Simulation summary

ilmenite-type nickel titanate by DFT-LDA (remark: not the ground state) → calculated largest spacing between adjacent energy levels near the Fermi level 0.592 eV, calculated HOMO-LUMO gap 0.592 eV